Pt₇Mn (I4/mmm, #139), +1% strain applied along the [110] axis / PET-OMat-S (machine-learned potential) / volume 15.4 Å³ per atom
tiemannite (mercury(II) selenide) / DFT-PBEsol / density 7.999 g/cm³ / mean distance to the nearest neighbour 2.661 Å / lattice constant a 6.146 Å / mean distance from the Hg site to its 4 nearest neighbours 2.661 Å [experimental value: density = 8.26 g/cm³ (cubic), a = 6.069 Å (tiemannite)]